| formula | space group | functional | remark | formation energy referenced to the Fm3̄m phases of SnTe and SnSe [meV/atom] |
|---|---|---|---|---|
| Sn₄TeSe₃ | Pm3̄m | RPA@r2SCAN | doubtful: the cell and its end members may not have kept one structure | 29.27 |